Simulation summary

hexagonal CaGaGe (P6_3/mmc)
functional: r2SCAN + SOC
remark: The undoped crystal's own electrons and holes change the coefficient by 10 μV/K or more up to 10²¹ per cm³ at 300 K, up to 10²¹ at 600 K and up to 10²¹ at 900 K, and the second set's often at heavier doping and lower temperature too. Those values, of which some even have their sign reversed, hang on the overlap, and on giving electrons and holes the same relaxation time. r2SCAN can close a real gap. HSE06 gives these bands no gap
intrinsic Seebeck coefficient at 300 K: -18 μV K⁻¹

trigonal LaYCu2O4 (P-3m1), hole carriers
functional: HSE06 + SOC
Seebeck coefficient at 300 K and a carrier concentration of 1e+18 cm⁻³: 763 μV K⁻¹
Seebeck coefficient at 300 K and a carrier concentration of 1e+19 cm⁻³: 565 μV K⁻¹
Seebeck coefficient at 300 K and a carrier concentration of 1e+20 cm⁻³: 366 μV K⁻¹
Seebeck coefficient at 300 K and a carrier concentration of 1e+21 cm⁻³: 172 μV K⁻¹

C2/m Ni3Sn4(100) on Pbam Bi2Al4O9(001)
functional: r2SCAN+rVV10
dipole potential step across the interface: 1.08 eV

C6H2KN3O7 (P21/m)
functional: r2SCAN + SOC
intrinsic conductivity normalised by the relaxation time τ at 900 K: 4.6e-05 ×10¹⁸ per Ω m s